Calculated properties

Calculations on a two-dimensional structure of monoclinic At$_2$Br in No. 5 (1 layer thick) with TASK yield an ionization energy of 6.2 eV. Calculations on a thin (111)-oriented layer of ordered Mg$_2$Si$_{0.25}$Sn$_{0.75}$ (approximately 12 Å thick, with Zn on the outermost Mg sites) with HSE06 yield an ionization energy of 4.5 eV. With HISS, we obtain for the (100) surface of YHOSe in P21/m (20.6 Å film) an ionization energy of 6.0 eV. Calculations on the (110) surface of RbKBrI in P4/mmm (3.5 Å film) with HSE06+D3(BJ) yield an ionization energy of 6.4 eV.